Computed values

Calculations on the 48 Ga atoms in amorphous In-Ga-Zn oxide (In:Ga:Zn = 1:4:1) (defect-free, quenched sample 6) with DFT (r2SCAN) (remark: not checked against measurements; a learned potential made the glass) yield a one-sigma scatter of initial-state 1s BE shifts among Ga atoms of 0.22 eV, a minimum initial-state ΔBE(Ga 1s) referenced to the average BE of -0.53 eV and a maximum initial-state Ga 1s binding-energy shift relative to the mean over these atoms of 0.46 eV. Calculations on the 24 Ga atoms in melt-quenched amorphous InGaZnO4 (quench rate 3 K/ps) (defect-free, melt-quenched sample 6) with DFT (r2SCAN) (remark: not checked against measurements; a learned potential made the glass) yield a one-sigma scatter of initial-state 1s BE shifts among Ga atoms of 0.20 eV, a minimum initial-state ΔBE(Ga 1s) referenced to the average BE of -0.26 eV and a maximum initial-state Ga 1s binding-energy shift relative to the mean over these atoms of 0.44 eV.